Calculated properties

When Zr3RhGa3 in Cmcm is calculated with DFT-r2SCAN, the mean Bader basin volume (Zr) is 16.0 Å³, the mean Bader basin volume (Rh) is 21.6 Å³ and the mean Bader basin volume (Ga) is 19.1 Å³. When Ca$_5$Mg$_4$Ag in P4/mmm is calculated with DFT-r2SCAN, the interband ε2 (0.5 eV) is 20, the interband ε2 (0.75 eV) is 6.2, the interband ε2 (1 eV) is 5.6, the interband ε2 (1.25 eV) is 9.7, the interband ε2 (1.5 eV) is 7.4 and the interband ε2 (2 eV) is 7.9. We ran DFT-r2SCAN on HfFe$_3$Ge$_2$ in P6$_3$/mmc and found that its states at the Fermi level is 0.56 per eV per atom. We ran r2SCAN+rVV10 on C$_{15}$H$_{15}$Br$_2$NO$_4$ in P$\bar{1}$ and found that its field gradient Vzz (N) is -6.52 ×10²¹ V/m², its field gradient's asymmetry (N) is 0.10, its quadrupole coupling size (N) is 3.22 MHz and its highest NQR line (N) is 2.50 MHz. When Ba$_2$NpHfO$_6$ in C2/m is calculated with r2SCAN+U, the mean Bader basin volume (Ba) is 23.3 Å³, the mean Bader basin volume (Np) is 15.9 Å³, the mean Bader basin volume (Hf) is 9.9 Å³ and the mean Bader basin volume (O) is 14.3 Å³. When SrAuScSe3 in C2/m is calculated with DFT-r2SCAN, the electrons per atom (filled shells, Au 5d) is 9.7, the band centre from the valence band top (filled shells, Au 5d) is -4.20 eV, the electrons per atom (filled shells, Sc 3d) is 1.6, the electrons per atom (filled shells, Se 4p) is 5.0 and the band centre from the valence band top (filled shells, Se 4p) is -3.30 eV. When C$_{26}$H$_{32}$Cd$_2$N$_6$O$_{12}$ in P$\bar{1}$ is calculated with r2SCAN+rVV10, the energy of formation is -0.43 eV/atom. When Sr3CaBr6Cl2 in C2/m is calculated with r2SCAN+rVV10, the distance to the next valence band is 0.06 eV. We ran DFT-r2SCAN on BiCuHfS4 in Imma and found that its energy above hull is 23 meV/atom, its cohesive energy is 4.44 eV/atom, its density is 6.21 g/cm³ and its formation energy with spin-orbit coupling is -0.907 eV/atom. We ran DFT-r2SCAN on BaRh$_2$Cu in R$\bar{3}$m and found that its interband ε2 (3 eV) is 9.7 and its interband ε2 (5 eV) is 4.4. When Tl$_2$RhNp$_3$O$_{12}$ in P1 is calculated with DFT-r2SCAN, the energy of formation is -2.26 eV/atom. We ran DFT-r2SCAN on Cu2Zn3(AsO4)4 in P1 and found that its net moment is 0.00 μB/atom.